Computed values

Sn3Ga3Sr2BaH3 in R3, No. 146 / DFT (PBEsol) / B_0: 43 GPa
Pt2AuZn3 in P4/mmm / PET-OMAD-S (machine-learned potential) / B_0: 165 GPa